Crystal & Symmetry & Functional & ΔHf [eV per atom] \\
\hline
Sm2O2Te & I4/mmm & HSE06+D3 & -3.19 \\